Relaxed structures from a DFT study of an O vacancy near the interface of HfO2/SiO2 on Si(001) (model 2)

They can include metastable forms and reference structures, such as a clean host or a free molecule. Learned potentials proposed many of the starting structures, and made any amorphous part.

A periodic cell (H8Hf66O259Si244), relaxed in HSE06:
577
Lattice="10.8885 10.8885 0 -10.8885 10.8885 0 -0.2638 -0.329 39.0348" pbc="T T T"
O -2.935 7.976 0.214
O 7.954 7.976 0.212
O 2.734 8.067 0.28
O 2.736 18.953 0.279
O -8.214 13.46 0.371
O 2.673 13.458 0.373
Si 1.648 6.891 0.613
Si -1.869 9.168 0.57
Si 9.022 9.166 0.57
Si 1.65 17.778 0.612
Si -1.915 3.431 0.742
Si -4.052 6.875 0.685
Si 6.838 6.875 0.681
Si -9.306 12.308 0.739
Si 1.581 12.308 0.744
Si -3.529 12.508 0.655
Si 7.36 12.506 0.653
Si -1.915 14.32 0.744
Si -7.046 9.182 0.751
Si 3.841 9.183 0.752
Si -7.136 14.595 0.814
Si 3.752 14.593 0.817
Si -0.116 8.018 1.752
Si -0.114 18.904 1.751
Si -2.863 5.233 1.92
Si -5.42 13.4 1.87
Si 5.47 13.398 1.869
Si -2.863 16.122 1.92
Si -0.113 2.523 1.968
Si -8.218 10.72 2.048
Si -0.114 13.412 1.971
Si 2.618 5.306 2.078
Si -5.524 8.025 2.091
Si 5.365 8.024 2.088
Si 2.67 10.72 2.051
Si 8.092 10.749 2.052
Si -2.798 10.75 2.053
Si 2.619 16.194 2.079
Si -1.427 6.628 3.205
Si -1.426 17.516 3.206
Si 1.207 3.935 3.347
Si 1.214 9.335 3.268
Si -6.794 12.081 3.316
Si 4.095 12.08 3.317
Si -4.195 14.801 3.329
Si 1.207 14.824 3.349
Si 6.694 14.8 3.328
Si 1.215 20.224 3.267
Si 4.021 6.622 3.41
Si -4.192 9.425 3.405
Si 6.696 9.424 3.403
Si -1.369 12.028 3.394
Si 9.52 12.028 3.393
Si 4.021 17.511 3.411
Si -2.775 7.992 4.632
Si -8.223 13.454 4.635
Si 2.666 13.454 4.636
Si -2.775 18.881 4.631
Si -0.128 5.304 4.683
Si 2.6 8.005 4.665
Si -0.048 10.669 4.734
Si -2.792 13.436 4.663
Si 8.097 13.435 4.663
Si -5.525 16.133 4.733
Si 5.363 16.132 4.733
Si -0.128 16.193 4.684
Si 2.6 18.894 4.665
Si -0.048 21.557 4.733
Si -5.542 10.745 4.768
Si 5.347 10.744 4.767
Si -1.462 3.92 6.038
Si -4.142 6.635 6.019
Si 1.262 6.64 6.033
Si -9.561 12.072 6.018
Si 1.327 12.072 6.018
Si -1.462 14.808 6.039
Si -4.142 17.524 6.019
Si 1.262 17.529 6.034
Si -1.442 9.329 6.057
Si -6.93 9.355 6.052
Si 3.959 9.355 6.052
Si -4.148 12.104 6.063
Si 6.741 12.104 6.062
Si -6.902 14.792 6.068
Si 3.987 14.792 6.068
Si -1.442 20.217 6.057
Si -0.06 2.547 7.359
Si -2.811 5.28 7.403
Si 2.623 5.286 7.4
Si -5.536 7.982 7.373
Si -0.08 7.98 7.417
Si 5.353 7.982 7.373
Si -8.254 10.721 7.423
Si -2.806 10.715 7.4
Si 2.634 10.721 7.423
Si 8.083 10.714 7.4
Si -0.06 13.436 7.359
Si -5.51 13.453 7.421
Si 5.379 13.452 7.421
Si -2.811 16.169 7.403
Si 2.623 16.174 7.4
Si -0.08 18.869 7.417
Si 1.272 3.912 8.743
Si -4.175 9.336 8.737
Si 6.714 9.336 8.737
Si -6.869 12.074 8.749
Si -1.429 12.087 8.732
Si 4.019 12.074 8.749
Si 9.459 12.087 8.732
Si 1.273 14.801 8.743
Si -1.449 6.624 8.762
Si 3.993 6.64 8.764
Si 1.269 9.351 8.773
Si -4.157 14.826 8.784
Si 6.732 14.825 8.784
Si -1.449 17.513 8.762
Si 3.993 17.529 8.764
Si 1.269 20.24 8.773
Si -0.103 5.255 10.109
Si -2.814 7.983 10.112
Si 2.64 8.007 10.146
Si -5.524 10.698 10.09
Si -0.13 10.691 10.104
Si 5.365 10.697 10.09
Si -8.225 13.451 10.08
Si -2.747 13.475 10.118
Si 2.663 13.451 10.079
Si 8.141 13.474 10.118
Si -0.103 16.144 10.109
Si -5.535 16.177 10.136
Si 5.354 16.177 10.135
Si -2.813 18.872 10.112
Si 2.64 18.896 10.145
Si -0.13 21.579 10.104
Si -9.623 12.076 11.359
Si -4.124 12.063 11.379
Si 1.266 12.076 11.358
Si 6.765 12.062 11.379
Si -4.16 6.64 11.494
Si 1.231 6.624 11.452
Si -1.491 9.341 11.504
Si -6.867 9.375 11.502
Si 4.021 9.375 11.502
Si -6.873 14.788 11.48
Si 4.015 14.788 11.48
Si -4.16 17.528 11.495
Si 1.231 17.512 11.453
Si -1.491 20.229 11.504
Si -1.413 3.941 11.557
Si -1.413 14.83 11.556
Si 0.024 2.516 12.807
Si 2.604 5.273 12.784
Si -2.856 10.746 12.834
Si 8.032 10.746 12.835
Si -8.303 10.775 12.754
Si 2.586 10.775 12.753
Si -5.44 13.385 12.755
Si 0.024 13.404 12.806
Si 5.448 13.385 12.754
Si 2.604 16.162 12.784
Si -2.838 5.297 12.919
Si -0.147 7.945 12.852
Si -5.469 8.034 12.867
Si 5.421 8.034 12.867
Si -2.838 16.186 12.919
Si -0.146 18.834 12.852
Si -1.397 1.183 14.109
Si 4.002 6.625 14.089
Si 1.261 9.361 14.081
Si -6.916 12.139 14.076
Si -1.396 12.072 14.109
Si 3.972 12.139 14.076
Si 4.002 17.514 14.09
Si 1.261 20.25 14.083
Si 1.38 3.845 14.223
Si -4.155 14.702 14.228
Si 1.38 14.734 14.223
Si 6.733 14.702 14.228
Si -1.542 6.692 14.349
Si -4.225 9.482 14.309
Si 6.664 9.481 14.311
Si -1.541 17.58 14.349
Si -5.926 15.783 15.303
Si 4.962 15.782 15.303
Si -0.344 4.931 15.37
Si -8.084 8.173 15.363
Si 2.805 8.172 15.36
Si -0.237 10.538 15.427
Si -7.493 14 15.413
Si 3.395 14 15.412
Si -0.343 15.821 15.37
Si -0.237 21.427 15.427
Si -2.505 2.663 15.537
Si -6.012 10.542 15.53
Si 4.875 10.542 15.529
Si -2.504 13.553 15.537
Si -2.607 8.465 15.685
Si 8.284 8.464 15.687
O -1.46 3.862 15.894
O -7.017 9.299 15.888
O 3.871 9.298 15.887
O -1.458 14.751 15.895
O -1.356 9.469 15.997
O -1.354 20.357 15.998
O 2.079 7.478 16.639
H -10.475 11.173 16.606
H 0.413 11.171 16.606
O 2.08 18.37 16.644
H 5.268 5.246 16.718
O 0.443 5.351 16.709
H 5.269 16.133 16.719
O 0.445 16.243 16.708
O -2.833 12.789 16.938
O 8.053 12.789 16.938
O -5.831 11.288 16.976
O 5.053 11.289 16.976
O -7.092 13.595 16.981
O 3.793 13.595 16.981
O -3.323 8.329 17.171
O 7.57 8.326 17.174
Si 1.185 6.485 17.522
Si 1.185 17.375 17.525
Si -6.238 12.569 17.896
Si 4.647 12.569 17.896
O 0.017 7.358 18.21
O 0.018 18.244 18.217
Si 7.608 12.349 18.434
Si -3.277 12.351 18.435
O 2.131 5.642 18.536
O -3.31 10.713 18.5
O 7.575 10.712 18.498
O 2.131 16.529 18.538
Si -3.314 9.103 18.603
Si 7.578 9.101 18.605
O 6.083 12.95 18.587
O -4.803 12.95 18.588
O -6.988 7.424 19.084
O 3.899 7.43 19.077
O -7.296 12.375 19.137
O 3.59 12.376 19.138
O -2.007 8.596 19.426
O -6.75 9.955 19.398
O 4.144 9.959 19.397
O -2.002 19.491 19.429
O -2.245 2.029 19.547
O -4.572 8.547 19.494
O 6.319 8.545 19.495
O -2.24 12.922 19.546
Si -0.55 7.901 19.605
Si -0.548 18.79 19.611
Si 3.069 6.191 19.713
Si 3.07 17.073 19.717
Si -6.143 8.547 19.876
Si 4.747 8.548 19.873
Si -7.264 11.217 20.233
Si 3.626 11.219 20.234
O 4.17 5.17 20.263
O 0.561 8.782 20.304
O 4.168 16.049 20.267
O 0.568 19.666 20.311
O -0.425 3.799 20.577
O -0.932 6.598 20.56
O -0.422 14.697 20.578
O -0.932 17.491 20.57
Si -1.247 2.396 20.808
O -4.118 5.8 20.775
Si -1.242 13.293 20.807
O -4.113 16.689 20.78
O 2.017 6.578 20.912
O 2.019 17.46 20.918
O -0.165 1.15 21
O -8.673 10.78 20.951
O 2.217 10.78 20.953
O -0.157 12.049 21
Si -5.478 16.005 21.296
Si 5.411 16.001 21.298
O -6.646 8.378 21.428
O 4.241 8.377 21.423
O -6.311 11.565 21.474
O 4.579 11.568 21.475
Hf -2.636 6.716 21.69
Hf 1.946 8.517 21.728
O -3.907 10.477 21.739
O -5.322 14.457 21.682
O 5.567 14.454 21.689
Hf -2.634 17.602 21.701
Hf 1.953 19.399 21.735
Hf 0.236 5.245 21.826
O 6.98 10.476 21.754
Hf 0.243 16.137 21.835
Si -9.881 11.437 21.925
Si 1.011 11.443 21.927
O -2.116 2.445 22.183
O -2.112 13.34 22.181
O -1.795 8.655 22.253
O -1.799 19.548 22.268
Si -5.209 11.11 22.519
Si 5.671 11.104 22.527
O -4.072 7.959 22.643
O 6.81 7.953 22.642
Si -3.201 9.36 22.689
Si 7.677 9.354 22.702
O -10.21 10.023 22.703
O 0.672 10.029 22.7
O -1.7 5.452 22.796
O -5.81 5.758 22.808
O 5.072 5.756 22.806
O -1.692 16.339 22.806
O -9.24 12.481 22.93
O 1.658 12.482 22.934
O 0.565 7.371 22.982
O 0.577 18.253 22.989
O -0.013 3.729 23.079
O 2.021 5.032 23.134
O -0.004 14.614 23.078
O 2.03 15.921 23.149
O -7.968 8.187 23.538
O 2.912 8.19 23.526
O -4.828 12.381 23.461
O 6.048 12.375 23.473
Hf -5.967 7.728 23.635
Hf 4.912 7.728 23.633
Hf -5.485 14.426 23.619
Hf 5.401 14.423 23.625
O -5.513 9.984 23.675
O 5.355 9.974 23.674
Hf -1.78 3.332 23.924
Hf -1.774 14.223 23.923
Hf -0.518 8.87 24.041
Hf -0.507 19.748 24.043
Hf 1.61 3.2 24.128
O -2.788 10.047 24.093
O 8.062 10.025 24.122
Hf 1.614 14.087 24.138
O -3.696 3.987 24.28
O -7.213 13.711 24.318
O 3.678 13.713 24.338
O -3.691 14.878 24.274
Hf 1.954 6.571 24.475
Hf 1.968 17.454 24.497
O -1.939 7.732 24.986
O -1.934 18.613 24.978
O -0.136 2.42 25.212
O 3.812 6.56 25.186
Hf -4.206 11.286 25.23
Hf 6.669 11.288 25.244
O -0.129 13.31 25.217
O 3.835 17.434 25.189
O -4.751 7.548 25.295
O 6.139 7.522 25.287
O -2.621 12.754 25.268
O 8.26 12.753 25.271
O 0.649 5.235 25.37
O 0.058 10.254 25.435
O 0.646 16.121 25.372
O 0.05 21.143 25.433
O 0.65 7.833 25.617
O 0.653 18.722 25.616
O -1.796 4.489 25.909
O -5.67 15.269 25.858
O 5.221 15.272 25.876
O -1.797 15.376 25.911
O 2.041 3.338 26.146
Hf -0.919 6.347 26.13
O -5.064 12.859 26.124
O 5.82 12.864 26.14
Hf -0.921 17.232 26.129
O 2.042 14.232 26.158
Hf -1.089 0.841 26.298
Hf -1.08 11.732 26.295
Hf -3.713 3.603 26.402
Hf -3.375 8.572 26.445
Hf 7.51 8.568 26.428
Hf -6.966 13.643 26.417
Hf 3.923 13.658 26.441
Hf -3.717 14.493 26.395
O 5.7 10.049 26.455
O -5.177 10.051 26.453
O -2.676 10.499 26.55
O 8.204 10.5 26.562
Hf -5.699 6.296 26.76
Hf 5.169 6.3 26.766
Hf 0.219 3.712 27.027
Hf 0.223 14.604 27.037
O -7.801 8.799 27.228
O 3.087 8.805 27.235
Hf -9.7 9.433 27.166
Hf 1.189 9.422 27.172
O -7.54 11.873 27.263
O 3.347 11.886 27.283
O -4.042 5.23 27.543
O -1.908 7.569 27.483
O -4.05 16.119 27.534
O -1.921 18.453 27.477
O -1.157 2.332 27.689
O -1.152 13.216 27.691
O -4.594 7.758 27.839
O 6.287 7.774 27.832
O 0.066 0.07 27.887
O -0.201 5.542 27.871
O 0.068 10.952 27.89
O -0.209 16.433 27.874
Hf -6.405 10.134 28.13
Hf 4.482 10.135 28.146
O 3.828 6.211 28.258
O -3.658 13.683 28.301
O 7.229 13.683 28.309
O -7.019 14.396 28.325
O 3.867 14.413 28.356
O 1.111 2.725 28.535
O 0.745 8 28.484
O 1.11 13.615 28.547
O 0.735 18.903 28.475
O -4.431 10.116 29.078
O 6.457 10.123 29.083
O -8.57 10.047 29.2
O 2.319 10.037 29.216
Hf -7.994 12.786 29.176
Hf 2.891 12.787 29.193
Hf -0.969 7.112 29.305
Hf -8.175 7.739 29.26
Hf 2.718 7.725 29.284
Hf -0.971 18.003 29.296
O -6.281 11.731 29.433
O 4.608 11.735 29.447
Hf -0.375 1.381 29.456
Hf -3.721 4.486 29.529
Hf -0.379 12.264 29.456
Hf -3.726 15.378 29.522
O -6.434 8.611 29.629
O 4.463 8.614 29.64
Hf -4.284 12.158 29.575
Hf 6.608 12.157 29.585
O -2.276 11.646 29.654
O 8.617 11.651 29.656
O -2.02 5.439 29.768
O -2.029 16.336 29.768
Hf -4.488 8.129 29.869
Hf 6.411 8.135 29.866
Hf 4.13 4.789 30.014
O -4.958 6.026 29.998
O 5.93 6.032 29.989
O -2.35 8.42 30.08
Hf 4.145 15.651 30.064
O -2.342 19.316 30.076
O -5.239 14.088 30.263
O 5.667 14.071 30.283
O 2.716 6.048 30.532
O -9.38 12.141 30.497
O 1.498 12.137 30.502
O 2.723 16.937 30.463
O 2.899 3.279 30.812
O -0.389 10.478 30.813
O 10.506 10.486 30.813
O 2.892 14.154 30.845
O -0.39 2.843 31.047
O -0.164 6.43 31.013
O -0.407 13.724 31.05
O -0.164 17.312 31
O 1.814 8.227 31.107
O 1.811 19.113 31.096
Hf -9.253 10.196 31.192
Hf 1.631 10.194 31.204
Hf -2.368 10.307 31.256
Hf 8.527 10.31 31.259
O -3.03 3.788 31.37
O -3.045 14.681 31.365
O -3.888 11.99 31.512
O 7.02 11.983 31.523
Hf -1.188 4.709 31.585
Hf -1.198 15.595 31.579
O -4.114 9.173 31.679
O 6.783 9.173 31.68
Hf 1.386 2.726 32.028
Hf 1.365 13.605 32.038
O -7.514 10.379 32.083
O 3.375 10.397 32.082
O -5.936 15.641 32.141
O 4.978 15.635 32.16
Hf 1.548 17.411 32.239
Hf 1.549 6.526 32.266
Hf -4.753 13.762 32.317
Hf 6.162 13.752 32.335
O 0.799 4.579 32.493
O 0.792 15.466 32.482
O -5.526 7.433 32.649
O 5.362 7.432 32.635
O -9.744 11.643 32.922
O 1.134 11.631 32.931
O -6.218 12.515 32.871
O 4.699 12.509 32.893
Si -4.707 8.746 33.139
Si 6.183 8.739 33.136
Si -6.14 6.007 33.185
Si 4.741 6.009 33.176
O -2.037 10.34 33.23
O 8.86 10.335 33.232
O -1.879 5.363 33.299
Si -6.696 11.042 33.29
Si 4.198 11.041 33.295
O -1.882 16.245 33.295
O 3.176 17.1 33.345
O 3.175 6.225 33.376
O 0.581 7.594 33.614
O 0.581 18.447 33.606
O -5.566 9.967 33.753
O 5.318 9.954 33.755
O -3.49 8.437 34.17
O 7.401 8.431 34.166
O -4.334 14.208 34.184
O 6.576 14.215 34.199
O 1.592 2.628 34.401
Si -9.208 11.824 34.44
Si 1.679 11.816 34.445
O 1.589 13.509 34.401
O -5.287 5.758 34.521
O 5.612 5.758 34.501
Si -2.34 9.535 34.602
Si 8.554 9.525 34.6
O -7.721 11.253 34.571
O 3.168 11.251 34.573
Si -1.644 5.144 34.868
Si -1.647 16.021 34.864
O -0.695 3.817 35.029
O -0.694 14.697 35.023
Si 0.035 7.642 35.112
Si 0.035 18.512 35.105
Si -4.487 4.54 35.223
O -0.976 8.905 35.228
Si -4.494 15.423 35.21
O -0.969 19.779 35.217
Si 0.803 3.569 35.549
O -0.858 6.366 35.538
Si 0.802 14.451 35.549
O -0.863 17.242 35.539
O -10.122 11.292 35.647
O -3.01 4.982 35.703
O 0.77 11.286 35.655
O -3.013 15.849 35.695
O 1.63 4.905 35.787
O -2.982 10.393 35.836
O 7.916 10.382 35.836
O 1.631 15.785 35.786
O 1.326 7.543 36.127
O 1.327 18.42 36.119
O -5.404 15.142 36.513
O 5.496 15.137 36.526
Si 1.929 6.171 36.768
Si 1.93 17.052 36.766
O 0.736 2.661 36.88
O 0.735 13.546 36.882
Si 0.242 1.121 37.011
O 3.545 6.175 36.958
Si 0.241 12.006 37.017
O 3.547 17.057 36.954
O -1.355 1.064 37.114
O -1.356 11.952 37.115
Si -2.537 10.857 37.313
Si 8.357 10.854 37.312
Si 4.688 5.181 37.561
Si 4.689 16.067 37.566
O -3.76 11.56 38.136
O 7.132 11.556 38.134
O 1.146 5.888 38.175
O -1.904 9.633 38.191
O 8.992 9.632 38.193
O 1.149 16.774 38.174
O -10.017 11.34 38.332
O 0.868 11.338 38.338
H -1.805 3.49 38.393
O -5.129 6.057 38.399
O 5.764 6.055 38.393
H -1.803 14.378 38.395
O 3.954 4.11 38.495
O 3.95 14.997 38.497
H -6.683 9.446 38.577
H 4.203 9.448 38.577
